{"formula": "Zr3ScSb2", "sg": "No. 99", "xc": "derived from r²SCAN, and from the RPA on the lowest face (on RPBE's orbitals, with r²SCAN's relaxation)", "shear modulus × atomic spacing / surface energy (RPA)": 9.3}
{"formula": "Nb2Hg2O7", "sg": "No. 227", "xc": "HSE", "minimum direct CB1–CB2 splitting near the CBM (HSE06, up to 5 eV) [eV]": 2.43}